| formula | method | tantalum-chlorine distance in the activated complex (bond being broken) [Å] | ν‡ (magnitude of the imaginary frequency, fixed slab) [cm-1] | Bader charge on the adsorbate in the transition state (net) [e] | ZPVE correction to the forward barrier height [eV] |
|---|---|---|---|---|---|
| dissociation of TaCl4* into TaCl3* and Cl* on N-terminated ε-TaN(10-11) | rev-vdW-DF2 | 3.22 | 38 | -0.60 | -0.01 |